Calculated properties

ScPt3 (100) grown on PrOCl (001) was studied in r2SCAN+rVV10 (remark: this method failed a lab check: work of separation), where its W_sep equals 0.943 J/m². Within r2SCAN+rVV10, MgO (100) grown on Ca2Si (100) is found to have a W_sep of 0.507 J/m², a shortest interatomic distance across the interface of 2.37 Å and an interface dipole potential step ΔV of -0.511 eV.